Task: estimate the WC result for the (11-20) surface of MgZnTe2 [P3m1] (8.8 Å film).
Answer: IP 5.64 eV